{"compound": "BiGa2Rh4V4Sb", "space_group": "I-4", "method": "DFT-HSE06", "cell volume per atom [Å³/atom]": 17.2}
{"compound": "LiSb3O4F2", "space_group": "Amm2", "method": "DFT-PBEsol", "E_f [eV per atom]": -1.67}